First-principles data

formula & space group & method & result & expt. \\
\hline
MnFe3 & R-3m & MEAM (force field) & arithmetic mean of the Voigt and Reuss shear moduli 80.08 GPa; Young's modulus (Voigt–Reuss–Hill average) 206.8 GPa; elastic stiffness c11 296.2 GPa; elastic stiffness c12 109.2 GPa; elastic stiffness c13 88.06 GPa; elastic stiffness c33 322.5 GPa & - \\
hexagonal Y$_2$SnN & No. 194 & PBEsol & lowest zone-center optical phonon frequency (negative if imaginary) 58.25 cm^-1 & - \\
trigonal Mg$_2$BeCd$_3$S$_6$ & No. 156 & PBEsol & bulk modulus B$_0$ 63 GPa & - \\
trigonal ReMo$_3$S$_7$Se & No. 156 & HSE06+D3(BJ) & average DOS within approximately ±0.4 eV of the Fermi level 0.205 states/eV per atom; electron spin polarization in an energy window around E$_F$ 39.65 %; largest local spin magnetic moment μ$_{spin}$ 0.648 Bohr magnetons & - \\
orthorhombic C$_2$Cl$_4$N$_3$Bi & No. 63 & TASK & average DOS within approximately ±0.4 eV of the Fermi level 0.454 states/eV per atom & - \\
α-tantalum hemicarbide & No. 164 & HSE06 & ΔH$_f$ -0.8 eV atom⁻¹ & formation enthalpy -197.6 kJ/mol (α, hexagonal, 298 K) \\
trigonal TiSn$_2$O$_6$ & No. 162 & PBEsol & average volume per atom 11 Å³ per atom & - \\
CuAg3Si2Se6 & P1 & PBEsol & largest Si–ligand distance in the first coordination shell 2.466 angstrom & - \\